| Crystal | Symmetry | System | Method | Result |
|---|---|---|---|---|
| AgLiTaNbO6 | R3 | - | DFT (LDA) | atomic volume 11.1 Å^3/atom |
| K5CuSb2 | R-3m | +2.4% biaxial strain in the (0001) plane, other dimensions held | PET-OMat-S (machine-learned potential) | energy relative to the unstrained structure 5.288 meV per atom; avg. in-plane stress (+ = tension) 0.902 GPa |